* Si dangling bond (backed by two Si and one Ge) with added H near the interface of SiO2 on Si0.75Ge0.25(110) strained to Si, 0.9 Å into the Si0.75Ge0.25 from interface 2: r²SCAN (remark: one site in one model; this method missed its lab check) Si-H bond length (charge state 0) 1.483 Å, harmonic Si-H stretch wavenumber (charge state 0) 2226 cm-1, anharmonic Si-H stretch wavenumber (charge state 0) 2161 cm-1, harmonic Si-D stretch wavenumber (charge state 0) 1602 cm-1, anharmonic Si-D stretch wavenumber (charge state 0) 1568 cm-1
* O vacancy with added H near the interface of SiO2 on Si(001) (model 2), 0.8 Å into the Si from interface 1: r²SCAN (remark: one site in one model; the passivant doesn't stay bonded at the defect; this method missed its lab check) Si-H bond length (charge state 0) 1.492 Å, harmonic Si-H stretch wavenumber (charge state 0) 2154 cm-1, anharmonic Si-H stretch wavenumber (charge state 0) 2081 cm-1, harmonic Si-D stretch wavenumber (charge state 0) 1550 cm-1, anharmonic Si-D stretch wavenumber (charge state 0) 1512 cm-1
* P on Si's site with added H near the interface of HfO2/SiO2 on Si0.75Ge0.25(001) strained to Si, 3.1 Å into the Si0.75Ge0.25 from interface 1, the upper (001) face of Si0.75Ge0.25 against SiO2: r²SCAN (remark: one site in one model; the passivant doesn't stay bonded at the defect; this method missed its lab check) Si-H bond length (charge state 0) 1.552 Å, harmonic Si-H stretch wavenumber (charge state 0) 1774 cm-1, anharmonic Si-H stretch wavenumber (charge state 0) 1678 cm-1, harmonic Si-D stretch wavenumber (charge state 0) 1276 cm-1, anharmonic Si-D stretch wavenumber (charge state 0) 1226 cm-1